Relaxed structures from a DFT study of Cd on Si's site at the 90° Shockley partial in Si (Fd-3m)

They can include metastable forms and reference structures, such as a clean host or a free molecule. Learned potentials proposed many of the starting structures, and made any amorphous part.

The defect in the dipole's cell (CdSi575), relaxed in r2SCAN:
576
Lattice="18.8433 -18.9121 -0.0004 21.0148 18.9121 -0.0003 0 0 15.3992" pbc="T T T"
Si 23.081 -12.995 0.043
Si 18.67 -12.201 0.041
Si 25.254 -12.164 0.033
Si 11.932 -9.839 0.036
Si 14.172 -9.043 0.001
Si 9.706 -5.784 0.05
Si 30.717 5.816 0.046
Si 26.252 9.065 0.003
Si 15.185 9.836 0
Si 21.78 9.853 0.003
Si 28.492 9.865 0.037
Si 21.004 -16.152 0.109
Si 16.552 -15.346 0.101
Si 16.454 -12.986 0.052
Si 7.473 -6.65 0.057
Si 9.697 -3.37 0.07
Si 5.06 -2.748 0.117
Si 35.355 2.762 0.118
Si 8.646 2.888 0.127
Si 30.724 3.405 0.061
Si 4.338 3.565 0.105
Si 32.95 6.676 0.054
Si 15.14 12.175 0.069
Si 21.745 12.213 0.052
Si 17.316 13.002 0.067
Si 23.961 13.001 0.058
Si 23.862 15.36 0.107
Si 19.372 16.16 0.139
Si 31.733 -2.881 0.163
Si 37.936 -0.39 0.208
Si 2.476 0.403 0.205
Si 17.181 15.352 0.152
Si 4.734 -0.393 0.268
Si 35.683 0.405 0.275
Si 31.322 -0.593 0.533
Si 9.09 0.612 0.535
Si 29.04 -0.54 1.342
Si 11.362 0.622 1.421
Si 28.564 -2.781 1.547
Si 26.41 -3.58 1.726
Si 15.751 -0.399 1.684
Si 22.433 -0.386 1.741
Si 18.013 0.394 1.744
Si 24.697 0.404 1.676
Si 26.382 -5.924 1.829
Si 13.154 -3.473 1.821
Si 19.923 -3.539 1.819
Si 15.457 -2.743 1.812
Si 22.166 -2.737 1.804
Si 18.289 2.743 1.809
Si 24.98 2.752 1.809
Si 11.776 2.904 1.781
Si 27.278 3.492 1.814
Si 13.992 3.588 1.798
Si 20.525 3.55 1.818
Si 14.052 5.926 1.841
Si 11.899 9.774 1.846
Si 15.298 -9.832 1.931
Si 21.946 -9.846 1.91
Si 28.512 -9.819 1.856
Si 17.531 -9.051 1.916
Si 24.142 -9.043 1.899
Si 30.706 -6.83 1.871
Si 17.569 -6.689 1.871
Si 24.176 -6.695 1.85
Si 13.088 -5.852 1.878
Si 19.804 -5.898 1.859
Si 20.63 5.91 1.864
Si 27.338 5.872 1.877
Si 16.256 6.701 1.865
Si 22.862 6.703 1.873
Si 9.682 6.781 1.852
Si 16.274 9.046 1.914
Si 22.894 9.066 1.921
Si 18.469 9.855 1.924
Si 25.125 9.854 1.933
Si 17.69 -16.14 2.034
Si 19.888 -15.35 2.025
Si 13.093 -13.004 1.986
Si 19.784 -12.994 1.972
Si 15.32 -12.202 1.972
Si 21.982 -12.201 1.962
Si 10.815 -9.018 1.962
Si 10.829 -6.615 1.963
Si 32.868 -5.989 2.007
Si 6.314 -5.883 1.988
Si 6.241 -3.512 2.027
Si 8.464 -2.65 2.032
Si 31.954 2.687 2.025
Si 5.433 2.762 2.04
Si 34.179 3.538 2.026
Si 7.564 3.649 2.039
Si 7.502 5.979 1.963
Si 29.596 6.639 1.963
Si 29.609 9.043 1.963
Si 18.428 12.21 1.978
Si 25.101 12.223 1.975
Si 20.626 13.004 1.983
Si 20.516 15.36 2.038
Si 22.716 16.152 2.037
Si 32.7 -3.658 2.137
Si 34.878 -2.765 2.094
Si 1.402 -0.4 2.122
Si 39.009 0.412 2.125
Si 34.604 -0.402 2.221
Si 5.802 0.417 2.216
Si 8.083 -0.314 2.395
Si 32.341 0.357 2.379
Si 12.377 -0.307 3.416
Si 28.067 0.312 3.392
Cd 29.59 -3.839 3.478
Si 25.777 -0.4 3.578
Si 14.673 0.401 3.584
Si 16.562 -3.539 3.743
Si 23.252 -3.531 3.732
Si 18.827 -2.751 3.736
Si 25.492 -2.748 3.692
Si 12.027 -2.648 3.738
Si 19.092 -0.399 3.674
Si 21.349 0.409 3.67
Si 15 2.743 3.714
Si 28.404 2.659 3.732
Si 21.613 2.761 3.738
Si 17.221 3.538 3.737
Si 23.874 3.551 3.739
Si 10.773 3.751 3.732
Si 25.197 -9.871 3.828
Si 18.644 -9.839 3.846
Si 27.384 -9.114 3.782
Si 20.86 -9.047 3.833
Si 27.393 -6.814 3.752
Si 14.203 -6.663 3.807
Si 20.899 -6.688 3.787
Si 29.607 -6.249 3.82
Si 16.459 -5.9 3.79
Si 23.118 -5.886 3.773
Si 17.322 5.895 3.784
Si 23.971 5.914 3.791
Si 10.777 6.056 3.769
Si 12.996 6.732 3.769
Si 19.536 6.7 3.794
Si 26.224 6.686 3.805
Si 12.993 9.052 3.791
Si 19.566 9.059 3.842
Si 15.188 9.832 3.844
Si 16.457 -12.984 3.903
Si 23.068 -13.013 3.894
Si 18.673 -12.2 3.892
Si 25.238 -12.194 3.883
Si 11.931 -9.84 3.886
Si 14.172 -9.043 3.851
Si 7.472 -6.65 3.907
Si 9.705 -5.784 3.9
Si 9.695 -3.37 3.92
Si 30.731 3.393 3.923
Si 30.719 5.808 3.901
Si 32.951 6.674 3.906
Si 26.252 9.065 3.852
Si 21.78 9.854 3.851
Si 28.492 9.865 3.886
Si 15.156 12.167 3.905
Si 21.745 12.214 3.899
Si 17.326 13.003 3.91
Si 23.961 13.002 3.905
Si 20.997 -16.16 3.959
Si 16.553 -15.344 3.95
Si 5.059 -2.748 3.965
Si 35.354 2.767 3.965
Si 8.646 2.891 3.977
Si 4.329 3.553 3.955
Si 17.207 15.357 3.973
Si 23.86 15.361 3.952
Si 19.391 16.165 3.965
Si 4.733 -0.394 4.117
Si 37.935 -0.388 4.056
Si 2.473 0.398 4.053
Si 35.678 0.409 4.122
Si 31.777 -2.749 4.162
Si 31.371 -0.485 4.407
Si 9.089 0.614 4.385
Si 29.114 -0.566 5.262
Si 11.361 0.623 5.27
Si 15.75 -0.398 5.533
Si 24.689 0.406 5.52
Si 26.61 -3.606 5.573
Si 22.163 -2.736 5.641
Si 22.428 -0.385 5.587
Si 18.013 0.395 5.592
Si 11.776 2.904 5.631
Si 13.992 3.588 5.647
Si 28.517 -9.812 5.708
Si 24.151 -9.041 5.749
Si 30.742 -6.847 5.739
Si 17.569 -6.688 5.719
Si 24.186 -6.692 5.703
Si 13.088 -5.852 5.728
Si 19.803 -5.898 5.706
Si 26.404 -5.941 5.673
Si 13.153 -3.473 5.671
Si 19.921 -3.54 5.662
Si 28.86 -2.856 5.707
Si 15.456 -2.743 5.661
Si 18.288 2.744 5.658
Si 24.978 2.753 5.657
Si 27.276 3.494 5.661
Si 20.524 3.551 5.667
Si 14.053 5.926 5.689
Si 20.629 5.911 5.713
Si 27.338 5.874 5.724
Si 16.256 6.701 5.714
Si 22.862 6.704 5.721
Si 9.684 6.786 5.708
Si 11.913 9.762 5.74
Si 13.097 -13 5.837
Si 19.786 -12.992 5.824
Si 15.324 -12.199 5.822
Si 21.984 -12.199 5.812
Si 15.3 -9.83 5.78
Si 21.952 -9.843 5.764
Si 17.532 -9.05 5.765
Si 10.814 -9.019 5.812
Si 10.828 -6.615 5.813
Si 32.901 -5.984 5.832
Si 6.313 -5.883 5.837
Si 7.505 5.98 5.816
Si 29.595 6.64 5.812
Si 16.275 9.046 5.762
Si 29.608 9.043 5.812
Si 22.894 9.068 5.77
Si 18.47 9.855 5.772
Si 25.125 9.854 5.781
Si 18.432 12.21 5.825
Si 25.1 12.224 5.824
Si 20.629 13.005 5.831
Si 17.691 -16.139 5.884
Si 19.889 -15.349 5.875
Si 6.239 -3.512 5.876
Si 34.999 -2.745 5.928
Si 8.462 -2.65 5.881
Si 31.968 2.699 5.899
Si 5.434 2.763 5.89
Si 34.19 3.543 5.881
Si 7.565 3.651 5.891
Si 20.517 15.361 5.88
Si 22.717 16.153 5.884
Si 32.872 -3.647 5.968
Si 1.403 -0.4 5.973
Si 39.01 0.413 5.974
Si 34.627 -0.396 6.083
Si 5.802 0.418 6.066
Si 8.083 -0.314 6.245
Si 32.367 0.379 6.289
Si 28.045 0.339 7.248
Si 12.376 -0.307 7.265
Si 25.767 -0.399 7.416
Si 14.672 0.402 7.433
Si 23.262 -3.534 7.547
Si 25.514 -2.755 7.495
Si 19.09 -0.399 7.522
Si 21.346 0.41 7.517
Si 27.427 -9.061 7.637
Si 20.896 -6.688 7.634
Si 27.434 -6.74 7.616
Si 29.655 -6.077 7.637
Si 16.459 -5.901 7.638
Si 23.114 -5.888 7.618
Si 29.724 -3.769 7.635
Si 16.562 -3.539 7.589
Si 18.826 -2.75 7.58
Si 12.025 -2.647 7.587
Si 14.999 2.744 7.564
Si 28.397 2.679 7.583
Si 21.612 2.762 7.587
Si 17.221 3.539 7.587
Si 23.873 3.552 7.587
Si 10.773 3.748 7.583
Si 17.322 5.896 7.634
Si 23.97 5.916 7.64
Si 10.779 6.051 7.621
Si 13.004 6.71 7.631
Si 19.536 6.702 7.643
Si 23.082 -12.994 7.744
Si 18.673 -12.198 7.742
Si 25.256 -12.164 7.734
Si 11.931 -9.84 7.736
Si 18.643 -9.838 7.695
Si 25.229 -9.83 7.681
Si 14.172 -9.043 7.701
Si 20.858 -9.047 7.682
Si 14.202 -6.663 7.656
Si 9.704 -5.784 7.75
Si 26.223 6.686 7.653
Si 13.01 9.022 7.659
Si 19.566 9.06 7.691
Si 26.251 9.066 7.701
Si 15.195 9.832 7.695
Si 21.78 9.855 7.7
Si 28.491 9.865 7.736
Si 15.163 12.169 7.749
Si 21.746 12.215 7.749
Si 21.004 -16.152 7.808
Si 16.557 -15.342 7.803
Si 16.458 -12.983 7.753
Si 7.471 -6.649 7.757
Si 9.693 -3.37 7.769
Si 5.059 -2.748 7.815
Si 35.361 2.767 7.82
Si 8.646 2.888 7.828
Si 30.726 3.404 7.779
Si 4.338 3.565 7.805
Si 30.716 5.815 7.753
Si 32.951 6.674 7.757
Si 17.337 13.001 7.76
Si 23.961 13.004 7.754
Si 17.251 15.355 7.835
Si 23.86 15.362 7.801
Si 19.423 16.166 7.824
Si 31.825 -2.871 7.911
Si 37.948 -0.389 7.911
Si 2.476 0.403 7.903
Si 4.734 -0.393 7.967
Si 35.696 0.412 7.981
Si 31.342 -0.591 8.247
Si 9.089 0.612 8.236
Si 29.065 -0.597 9.1
Si 11.361 0.621 9.122
Si 15.749 -0.399 9.381
Si 22.424 -0.385 9.433
Si 18.011 0.395 9.44
Si 24.685 0.403 9.367
Si 26.378 -5.929 9.531
Si 26.454 -3.59 9.466
Si 13.151 -3.473 9.518
Si 19.926 -3.54 9.499
Si 28.661 -2.881 9.472
Si 15.453 -2.743 9.506
Si 22.174 -2.737 9.472
Si 18.287 2.745 9.507
Si 24.976 2.752 9.503
Si 11.777 2.902 9.482
Si 27.272 3.5 9.514
Si 13.995 3.58 9.503
Si 20.522 3.553 9.515
Si 14.058 5.915 9.55
Si 15.297 -9.833 9.63
Si 21.95 -9.844 9.612
Si 28.523 -9.806 9.562
Si 17.53 -9.051 9.615
Si 24.147 -9.039 9.599
Si 30.745 -6.802 9.576
Si 17.567 -6.689 9.568
Si 24.171 -6.695 9.553
Si 13.087 -5.852 9.577
Si 19.802 -5.899 9.553
Si 20.628 5.913 9.562
Si 27.335 5.88 9.575
Si 16.258 6.701 9.566
Si 22.86 6.706 9.57
Si 9.687 6.79 9.557
Si 16.279 9.047 9.614
Si 22.892 9.07 9.62
Si 11.909 9.793 9.569
Si 18.474 9.853 9.625
Si 25.122 9.859 9.629
Si 17.695 -16.139 9.736
Si 19.892 -15.348 9.726
Si 13.092 -13.008 9.687
Si 19.787 -12.992 9.673
Si 15.32 -12.203 9.672
Si 21.985 -12.198 9.662
Si 10.814 -9.018 9.662
Si 10.828 -6.615 9.662
Si 32.92 -5.984 9.687
Si 6.312 -5.882 9.688
Si 6.236 -3.512 9.728
Si 8.461 -2.65 9.733
Si 31.96 2.672 9.737
Si 5.436 2.766 9.74
Si 34.182 3.533 9.73
Si 7.566 3.655 9.74
Si 7.508 5.987 9.665
Si 29.594 6.644 9.664
Si 29.607 9.046 9.663
Si 18.435 12.208 9.678
Si 25.098 12.227 9.673
Si 20.633 13.005 9.684
Si 20.532 15.36 9.742
Si 22.728 16.154 9.74
Si 32.89 -3.652 9.808
Si 35.008 -2.751 9.773
Si 1.409 -0.398 9.825
Si 39.018 0.413 9.828
Si 34.622 -0.404 9.926
Si 5.801 0.42 9.916
Si 8.082 -0.314 10.095
Si 32.342 0.336 10.108
Si 12.379 -0.309 11.115
Si 28.049 0.333 11.094
Si 25.758 -0.391 11.27
Si 14.675 0.395 11.285
Si 29.666 -3.747 11.391
Si 16.56 -3.539 11.433
Si 23.209 -3.53 11.414
Si 18.824 -2.751 11.42
Si 25.43 -2.737 11.379
Si 12.029 -2.649 11.438
Si 19.088 -0.399 11.37
Si 21.343 0.41 11.364
Si 15.004 2.734 11.416
Si 28.397 2.675 11.427
Si 21.61 2.762 11.434
Si 17.223 3.537 11.438
Si 23.87 3.553 11.434
Si 10.774 3.751 11.432
Si 18.641 -9.84 11.545
Si 25.227 -9.828 11.53
Si 27.424 -9.054 11.486
Si 14.171 -9.044 11.55
Si 20.856 -9.048 11.531
Si 14.202 -6.664 11.506
Si 20.889 -6.689 11.485
Si 27.428 -6.733 11.463
Si 29.647 -6.054 11.479
Si 16.458 -5.901 11.487
Si 23.104 -5.887 11.471
Si 17.324 5.896 11.486
Si 23.968 5.917 11.488
Si 10.78 6.055 11.47
Si 12.999 6.73 11.473
Si 19.538 6.7 11.495
Si 26.217 6.699 11.498
Si 13.002 9.051 11.498
Si 19.566 9.059 11.545
Si 26.248 9.075 11.547
Si 15.197 9.832 11.547
Si 16.456 -12.985 11.603
Si 23.083 -12.993 11.594
Si 18.672 -12.2 11.591
Si 25.256 -12.162 11.583
Si 11.93 -9.841 11.585
Si 7.472 -6.647 11.606
Si 9.705 -5.783 11.599
Si 9.695 -3.369 11.619
Si 30.727 3.393 11.621
Si 30.717 5.809 11.599
Si 32.949 6.673 11.605
Si 21.78 9.854 11.553
Si 28.49 9.869 11.586
Si 15.165 12.166 11.609
Si 21.744 12.214 11.604
Si 17.336 13.003 11.612
Si 23.96 13.002 11.609
Si 21.005 -16.152 11.66
Si 16.555 -15.345 11.652
Si 31.779 -2.881 11.719
Si 5.057 -2.748 11.67
Si 35.359 2.764 11.668
Si 8.647 2.892 11.678
Si 4.339 3.567 11.655
Si 17.247 15.355 11.687
Si 23.858 15.36 11.661
Si 19.419 16.165 11.678
Si 4.735 -0.392 11.819
Si 37.944 -0.39 11.758
Si 2.478 0.403 11.756
Si 35.688 0.408 11.826
Si 31.335 -0.597 12.091
Si 9.089 0.614 12.084
Si 29.06 -0.598 12.947
Si 11.362 0.621 12.969
Si 28.64 -2.889 13.247
Si 15.753 -0.401 13.235
Si 24.678 0.413 13.219
Si 26.43 -3.585 13.313
Si 22.125 -2.731 13.328
Si 22.417 -0.382 13.283
Si 18.015 0.392 13.293
Si 11.778 2.901 13.33
Si 27.264 3.524 13.347
Si 13.995 3.581 13.345
Si 28.519 -9.805 13.409
Si 24.143 -9.04 13.449
Si 30.729 -6.789 13.426
Si 17.564 -6.69 13.418
Si 24.166 -6.696 13.402
Si 13.089 -5.852 13.427
Si 19.797 -5.899 13.405
Si 26.37 -5.925 13.378
Si 13.157 -3.473 13.37
Si 19.896 -3.54 13.352
Si 15.463 -2.745 13.36
Si 18.29 2.742 13.359
Si 24.973 2.761 13.352
Si 20.526 3.549 13.368
Si 14.057 5.917 13.387
Si 20.63 5.909 13.414
Si 27.331 5.894 13.414
Si 16.257 6.702 13.417
Si 22.863 6.702 13.422
Si 9.686 6.791 13.405
Si 11.901 9.804 13.416
Si 13.091 -13.009 13.536
Si 19.785 -12.993 13.522
Si 15.318 -12.205 13.521
Si 21.983 -12.2 13.511
Si 15.295 -9.834 13.479
Si 21.947 -9.845 13.461
Si 17.528 -9.053 13.464
Si 10.815 -9.017 13.511
Si 10.829 -6.614 13.512
Si 32.905 -5.981 13.538
Si 6.313 -5.883 13.538
Si 7.507 5.987 13.514
Si 29.593 6.646 13.508
Si 16.275 9.048 13.469
Si 29.609 9.047 13.51
Si 22.894 9.066 13.471
Si 18.47 9.855 13.476
Si 25.125 9.854 13.483
Si 18.427 12.21 13.534
Si 25.1 12.223 13.526
Si 20.625 13.005 13.537
Si 17.692 -16.14 13.585
Si 19.89 -15.349 13.576
Si 32.846 -3.649 13.638
Si 6.24 -3.512 13.578
Si 34.974 -2.755 13.615
Si 8.464 -2.65 13.582
Si 31.958 2.668 13.582
Si 5.436 2.766 13.59
Si 34.179 3.53 13.578
Si 7.566 3.655 13.59
Si 20.51 15.36 13.603
Si 22.712 16.152 13.597
Si 1.404 -0.398 13.674
Si 39.012 0.411 13.677
Si 34.617 -0.406 13.773
Si 5.803 0.42 13.766
Si 8.084 -0.314 13.944
Si 32.34 0.331 13.951
Si 28.037 0.391 14.909
Si 12.378 -0.307 14.965
Si 25.76 -0.387 15.114
Si 14.674 0.4 15.134
Si 29.619 -3.732 15.173
Si 25.392 -2.735 15.214
Si 19.093 -0.4 15.225
Si 21.35 0.407 15.222
Si 27.421 -9.056 15.334
Si 20.888 -6.691 15.335
Si 27.422 -6.735 15.307
Si 29.633 -6.039 15.334
Si 16.46 -5.901 15.341
Si 23.102 -5.887 15.321
Si 16.565 -3.54 15.294
Si 23.182 -3.529 15.252
Si 18.829 -2.751 15.287
Si 12.03 -2.648 15.287
Si 15.001 2.743 15.265
Si 28.389 2.712 15.254
Si 21.614 2.76 15.289
Si 17.222 3.537 15.288
Si 23.874 3.55 15.29
Si 10.773 3.747 15.28
Si 17.323 5.894 15.335
Si 23.971 5.914 15.342
Si 10.778 6.05 15.316
Si 13.001 6.716 15.312
Si 19.537 6.699 15.344
Si 13.001 9.031 15.332
Si 18.638 -9.841 15.394
Si 25.224 -9.83 15.379
Si 20.853 -9.05 15.38
Si 14.204 -6.663 15.357
Si 26.224 6.685 15.355
Si 19.566 9.059 15.393
